Simulation summary

tetragonal SrPbTi$_2$S$_6$ (strontium lead titanium sulfide) in P4/mmm, tetragonal by PET-OMat-S (machine-learned potential) → heat of formation -1.14 eV/atom
Ti8Al2C3N3 in P-3m1 by MACE-MPA-0 (machine-learned potential) → heat of formation -1.17 eV/atom
In3Ga2AlN6 in P3m1 by WC (remark: doubtful: it includes the strain energy of another functional's geometry) → heat of formation -0.49 eV/atom
orthorhombic Ti$_2$CN in Pmmm, orthorhombic, atomic ordering with Pmmm symmetry by MACE-MPA-0 (machine-learned potential) → heat of formation -1.36 eV/atom
YHfCo11 in Imm2 by PBEsol → heat of formation -0.12 eV/atom
GeBiSbTe4 in I-4m2, tetragonal by r2SCAN → heat of formation -0.02 eV/atom
Nb3Mn3YGe6 in P6mm, hexagonal by AM05 (remark: doubtful: it includes the strain energy of another functional's geometry) → heat of formation -0.37 eV/atom
rhombohedral Li$_2$BiNbO$_6$ (lithium bismuth niobium oxide) in R$\bar{3}$, rhombohedral by PBEsol → heat of formation -1.90 eV/atom